DFT results

- monoclinic sodium orthoniobate (C2/m): r2SCAN meta-GGA square root of the a-axis mean-square displacement of Na at 298 K 0.124 Å, √⟨u_b²⟩ of Na at 298 K 0.108 Å, root mean square atomic displacement (Na, ∥ c, 298 K) 0.123 Å, square root of the a-axis mean-square displacement of Nb at 298 K 0.063 Å, √⟨u_b²⟩ of Nb at 298 K 0.067 Å, root mean square atomic displacement (Nb, ∥ c, 298 K) 0.075 Å
- orthorhombic dicalcium ferrite (Pnma): r2SCAN+U square root of the a-axis mean-square displacement of Ca at 298 K 0.101 Å, √⟨u_b²⟩ of Ca at 298 K 0.078 Å, root mean square atomic displacement (Ca, ∥ c, 298 K) 0.084 Å, square root of the a-axis mean-square displacement of Fe at 298 K 0.068 Å, √⟨u_b²⟩ of Fe at 298 K 0.078 Å, root mean square atomic displacement (Fe, ∥ c, 298 K) 0.068 Å
- monoclinic Ba2Mg2As2O (C2/m): r2SCAN meta-GGA square root of the a-axis mean-square displacement of As at 298 K 0.097 Å, √⟨u_b²⟩ of As at 298 K 0.087 Å, root mean square atomic displacement (As, ∥ c, 298 K) 0.092 Å, square root of the a-axis mean-square displacement of O at 298 K 0.080 Å, √⟨u_b²⟩ of O at 298 K 0.144 Å, root mean square atomic displacement (O, ∥ c, 298 K) 0.137 Å
- orthorhombic Mg14ZnNiO16 (Pmmm): r2SCAN+U square root of the a-axis mean-square displacement of Ni at 298 K 0.058 Å, √⟨u_b²⟩ of Ni at 298 K 0.059 Å, root mean square atomic displacement (Ni, ∥ c, 298 K) 0.057 Å, square root of the a-axis mean-square displacement of O at 298 K 0.063 Å, √⟨u_b²⟩ of O at 298 K 0.063 Å, root mean square atomic displacement (O, ∥ c, 298 K) 0.063 Å
- BaAg2Se2 (Pnma): r2SCAN+rVV10 square root of the a-axis mean-square displacement of Se at 298 K 0.132 Å, √⟨u_b²⟩ of Se at 298 K 0.124 Å, root mean square atomic displacement (Se, ∥ c, 298 K) 0.109 Å
- trigonal SrAlSiH (P3m1): r2SCAN meta-GGA root mean square atomic displacement (H, ∥ c, 298 K) 0.139 Å, √⟨u_⊥c²⟩ of H at 298 K 0.155 Å
- rhombohedral MgSi(BO3)2 (R-3): r2SCAN meta-GGA root mean square atomic displacement (O, ∥ c, 298 K) 0.070 Å, √⟨u_⊥c²⟩ of O at 298 K 0.057 Å
- LiEuPS4 (I41/acd): r2SCAN meta-GGA root mean square atomic displacement (S, ∥ c, 298 K) 0.130 Å, √⟨u_⊥c²⟩ of S at 298 K 0.124 Å
- orthorhombic nickel chromate (Cmcm): r2SCAN+U square root of the a-axis mean-square displacement of O at 298 K 0.086 Å, √⟨u_b²⟩ of O at 298 K 0.088 Å, root mean square atomic displacement (O, ∥ c, 298 K) 0.089 Å
- triclinic Na2ZrGe2O7 (P-1): r2SCAN meta-GGA square root of the a-axis mean-square displacement of Na at 298 K 0.159 Å, √⟨u_b²⟩ of Na at 298 K 0.122 Å, root mean square atomic displacement (Na, ∥ c, 298 K) 0.122 Å, square root of the a-axis mean-square displacement of Zr at 298 K 0.068 Å, √⟨u_b²⟩ of Zr at 298 K 0.073 Å, root mean square atomic displacement (Zr, ∥ c, 298 K) 0.071 Å
- Cu4O3 (I41/amd): r2SCAN meta-GGA root mean square atomic displacement (Cu, ∥ c, 298 K) 0.103 Å, √⟨u_⊥c²⟩ of Cu at 298 K 0.108 Å, root mean square atomic displacement (O, ∥ c, 298 K) 0.087 Å, √⟨u_⊥c²⟩ of O at 298 K 0.103 Å
- CuSb3(PO4)6 (R3): r2SCAN meta-GGA root mean square atomic displacement (Cu, ∥ c, 298 K) 0.070 Å, √⟨u_⊥c²⟩ of Cu at 298 K 0.067 Å, root mean square atomic displacement (Sb, ∥ c, 298 K) 0.061 Å, √⟨u_⊥c²⟩ of Sb at 298 K 0.061 Å, root mean square atomic displacement (P, ∥ c, 298 K) 0.071 Å, √⟨u_⊥c²⟩ of P at 298 K 0.065 Å
- tetragonal strontium copper oxychloride (I4/mmm): r2SCAN meta-GGA root mean square atomic displacement (Cl, ∥ c, 298 K) 0.106 Å, √⟨u_⊥c²⟩ of Cl at 298 K 0.103 Å
- CuNbO3 (P21/c): r2SCAN meta-GGA square root of the a-axis mean-square displacement of Cu at 298 K 0.127 Å, √⟨u_b²⟩ of Cu at 298 K 0.113 Å, root mean square atomic displacement (Cu, ∥ c, 298 K) 0.116 Å, square root of the a-axis mean-square displacement of Nb at 298 K 0.067 Å, √⟨u_b²⟩ of Nb at 298 K 0.070 Å, root mean square atomic displacement (Nb, ∥ c, 298 K) 0.069 Å
- monoclinic KLiPO3F·H2O (P2_1/c): r2SCAN meta-GGA square root of the a-axis mean-square displacement of O at 298 K 0.143 Å, √⟨u_b²⟩ of O at 298 K 0.144 Å, root mean square atomic displacement (O, ∥ c, 298 K) 0.129 Å, square root of the a-axis mean-square displacement of F at 298 K 0.167 Å, √⟨u_b²⟩ of F at 298 K 0.115 Å, root mean square atomic displacement (F, ∥ c, 298 K) 0.174 Å
- monoclinic vanadium ditelluride (C2/m): r2SCAN+rVV10 square root of the a-axis mean-square displacement of V at 298 K 0.135 Å, √⟨u_b²⟩ of V at 298 K 0.113 Å, root mean square atomic displacement (V, ∥ c, 298 K) 0.100 Å, square root of the a-axis mean-square displacement of Te at 298 K 0.093 Å, √⟨u_b²⟩ of Te at 298 K 0.093 Å, root mean square atomic displacement (Te, ∥ c, 298 K) 0.109 Å
- calcium metaborate(I): r2SCAN meta-GGA square root of the a-axis mean-square displacement of Ca at 298 K 0.084 Å, √⟨u_b²⟩ of Ca at 298 K 0.090 Å, root mean square atomic displacement (Ca, ∥ c, 298 K) 0.090 Å, square root of the a-axis mean-square displacement of B at 298 K 0.076 Å, √⟨u_b²⟩ of B at 298 K 0.072 Å, root mean square atomic displacement (B, ∥ c, 298 K) 0.107 Å
- orthorhombic SrMgSi (Pnma): r2SCAN meta-GGA square root of the a-axis mean-square displacement of Sr at 298 K 0.097 Å, √⟨u_b²⟩ of Sr at 298 K 0.099 Å, root mean square atomic displacement (Sr, ∥ c, 298 K) 0.103 Å, square root of the a-axis mean-square displacement of Mg at 298 K 0.105 Å, √⟨u_b²⟩ of Mg at 298 K 0.098 Å, root mean square atomic displacement (Mg, ∥ c, 298 K) 0.107 Å
- monoclinic Fe2O2(TeO3) (P2_1/c): r2SCAN+U square root of the a-axis mean-square displacement of O at 298 K 0.081 Å, √⟨u_b²⟩ of O at 298 K 0.084 Å, root mean square atomic displacement (O, ∥ c, 298 K) 0.084 Å
- orthorhombic CuIrSiS4 (Imma): r2SCAN meta-GGA square root of the a-axis mean-square displacement of Cu at 298 K 0.086 Å, √⟨u_b²⟩ of Cu at 298 K 0.099 Å, root mean square atomic displacement (Cu, ∥ c, 298 K) 0.093 Å, square root of the a-axis mean-square displacement of Ir at 298 K 0.055 Å, √⟨u_b²⟩ of Ir at 298 K 0.052 Å, root mean square atomic displacement (Ir, ∥ c, 298 K) 0.053 Å
- tetragonal Rb3PtH5 (P4/mbm): r2SCAN meta-GGA root mean square atomic displacement (Rb, ∥ c, 298 K) 0.193 Å, √⟨u_⊥c²⟩ of Rb at 298 K 0.196 Å, root mean square atomic displacement (Pt, ∥ c, 298 K) 0.135 Å, √⟨u_⊥c²⟩ of Pt at 298 K 0.148 Å, root mean square atomic displacement (H, ∥ c, 298 K) 0.210 Å, √⟨u_⊥c²⟩ of H at 298 K 0.259 Å
- Rb2ScSi4O10F (I4/m): r2SCAN meta-GGA root mean square atomic displacement (Rb, ∥ c, 298 K) 0.108 Å, √⟨u_⊥c²⟩ of Rb at 298 K 0.114 Å, root mean square atomic displacement (Sc, ∥ c, 298 K) 0.069 Å, √⟨u_⊥c²⟩ of Sc at 298 K 0.070 Å, root mean square atomic displacement (Si, ∥ c, 298 K) 0.074 Å, √⟨u_⊥c²⟩ of Si at 298 K 0.070 Å
- orthorhombic EuMgH4 (Cmc2_1): r2SCAN meta-GGA square root of the a-axis mean-square displacement of Eu at 298 K 0.084 Å, √⟨u_b²⟩ of Eu at 298 K 0.131 Å, root mean square atomic displacement (Eu, ∥ c, 298 K) 0.112 Å, square root of the a-axis mean-square displacement of Mg at 298 K 0.099 Å, √⟨u_b²⟩ of Mg at 298 K 0.098 Å, root mean square atomic displacement (Mg, ∥ c, 298 K) 0.098 Å
- monoclinic SrSnGeO5 (C2/c): r2SCAN meta-GGA square root of the a-axis mean-square displacement of Sr at 298 K 0.106 Å, √⟨u_b²⟩ of Sr at 298 K 0.069 Å, root mean square atomic displacement (Sr, ∥ c, 298 K) 0.144 Å, square root of the a-axis mean-square displacement of Sn at 298 K 0.066 Å, √⟨u_b²⟩ of Sn at 298 K 0.063 Å, root mean square atomic displacement (Sn, ∥ c, 298 K) 0.061 Å
- orthorhombic sodium iron phosphate (Pnma): r2SCAN+U square root of the a-axis mean-square displacement of Na at 298 K 0.118 Å, √⟨u_b²⟩ of Na at 298 K 0.117 Å, root mean square atomic displacement (Na, ∥ c, 298 K) 0.104 Å, square root of the a-axis mean-square displacement of Fe at 298 K 0.091 Å, √⟨u_b²⟩ of Fe at 298 K 0.094 Å, root mean square atomic displacement (Fe, ∥ c, 298 K) 0.093 Å
- trigonal MnPtGeO6 (P-31c): r2SCAN+U root mean square atomic displacement (O, ∥ c, 298 K) 0.068 Å, √⟨u_⊥c²⟩ of O at 298 K 0.063 Å
- MgZn2-type KAu2: r2SCAN meta-GGA root mean square atomic displacement (K, ∥ c, 298 K) 0.124 Å, √⟨u_⊥c²⟩ of K at 298 K 0.121 Å, root mean square atomic displacement (Au, ∥ c, 298 K) 0.114 Å, √⟨u_⊥c²⟩ of Au at 298 K 0.107 Å
- CaIr2Ge2 (I4/mmm): r2SCAN meta-GGA root mean square atomic displacement (Ca, ∥ c, 298 K) 0.091 Å, √⟨u_⊥c²⟩ of Ca at 298 K 0.089 Å, root mean square atomic displacement (Ir, ∥ c, 298 K) 0.076 Å, √⟨u_⊥c²⟩ of Ir at 298 K 0.060 Å, root mean square atomic displacement (Ge, ∥ c, 298 K) 0.070 Å, √⟨u_⊥c²⟩ of Ge at 298 K 0.068 Å
- K3MoO(SH)S3 (Pmn21): r2SCAN+rVV10 square root of the a-axis mean-square displacement of K at 298 K 0.148 Å, √⟨u_b²⟩ of K at 298 K 0.155 Å, root mean square atomic displacement (K, ∥ c, 298 K) 0.160 Å, square root of the a-axis mean-square displacement of Mo at 298 K 0.117 Å, √⟨u_b²⟩ of Mo at 298 K 0.122 Å, root mean square atomic displacement (Mo, ∥ c, 298 K) 0.115 Å
- orthorhombic Mg2ZnSb2 (Ibam): r2SCAN meta-GGA square root of the a-axis mean-square displacement of Mg at 298 K 0.141 Å, √⟨u_b²⟩ of Mg at 298 K 0.143 Å, root mean square atomic displacement (Mg, ∥ c, 298 K) 0.148 Å, square root of the a-axis mean-square displacement of Zn at 298 K 0.126 Å, √⟨u_b²⟩ of Zn at 298 K 0.147 Å, root mean square atomic displacement (Zn, ∥ c, 298 K) 0.152 Å
- tetragonal BaNd2CuO5 (P4/mbm): r2SCAN meta-GGA root mean square atomic displacement (O, ∥ c, 298 K) 0.085 Å, √⟨u_⊥c²⟩ of O at 298 K 0.092 Å
- trigonal SrMnPtO6 (P312): r2SCAN meta-GGA root mean square atomic displacement (Sr, ∥ c, 298 K) 0.079 Å, √⟨u_⊥c²⟩ of Sr at 298 K 0.099 Å, root mean square atomic displacement (Mn, ∥ c, 298 K) 0.084 Å, √⟨u_⊥c²⟩ of Mn at 298 K 0.068 Å, root mean square atomic displacement (Pt, ∥ c, 298 K) 0.078 Å, √⟨u_⊥c²⟩ of Pt at 298 K 0.063 Å